First-principles data

At the PBEsol level, Ti2MnF9 (space group P-3m1) shows a bulk modulus B of 90 GPa.